Computed values

Compound  Space group  System  Method  Remark  A_iso(²⁹Si) [MHz]  A_dip(²⁹Si) (A∥ = A_iso + 2A_dip) [MHz]
diamond cubic Si  Fd-3m  Pt on Si's site next to S on Si's site, charge +1, spin 1/2, about C1 symmetry, nucleus: Si with 4 Si at 2.35 to 2.37 Å, 5.92 Å from the atom with the most spin  PBEsol on HSE06 geometries  the isotropic part lacks core polarization  -23.4  -3.02
4H-SiC  P63mc  S_C–Va_Si, 4H polytype, charge 0, spin 1, on the hexagonal site of C and the hexagonal site of Si, about Cs symmetry, nucleus: Si with 4 C at 1.83 to 1.91 Å, 1.83 Å from the atom with the most spin, mean of 2 alike, the lower in isotropic coupling's size of 2 such  PBEsol on HSE06 geometries  the isotropic part lacks core polarization  8.45  -0.41
HfSiO4  I41/amd  F_O–Va_Hf, charge 0, spin 1/2, about C1 symmetry, nucleus: Si with 4 O at 1.60 to 1.69 Å, 1.69 Å from the atom with the most spin  PBEsol on HSE06 geometries  this charge is never the stable one; the isotropic part lacks core polarization  28.3  -0.68
β-Si3N4  -  Al_Si–Ti_Si, charge 0, spin 1/2, about C1 symmetry, nucleus: Si with 4 N at 1.72 to 1.77 Å, 1.77 Å from the atom with the most spin, the lower in isotropic coupling's size of 2 such  HSE06 hybrid DFT  the isotropic part lacks core polarization  24.8  0.22
zinc-blende Si0.5Ge0.5  -  Fe_Si, an ordered alloy, charge -1, spin 5/2, about Td symmetry, nucleus: Si with 4 Ge at 2.39 to 2.40 Å, 3.93 Å from the atom with the most spin, mean of 12 alike  DD-PBE0 on HSE06 geometries  the ground state is unsure; the isotropic part lacks core polarization  -4.73  -0.81
alpha-quartz SiO2  P3221  Mg_Si–S_O, charge -1, spin 1/2, about C1 symmetry, nucleus: Si with 3 O at 1.61 Å and 1 S at 2.08 Å, 2.08 Å from the atom with the most spin  PBEsol on HSE06 geometries  the isotropic part lacks core polarization  21.9  -1.39
monoclinic Ga2O3  -  Si_Ga–Ti_Ga, charge +1, spin 1/2, on the Ga site with 4 O at a mean 1.84 Å and the Ga site with 6 O at a mean 2.00 Å, about Cs symmetry, nucleus: Si with 4 O at 1.64 to 1.65 Å, part of the defect, 3.31 Å from the atom with the most spin  r²SCAN on HSE06 geometries  the isotropic part lacks core polarization  -1.47  -0.41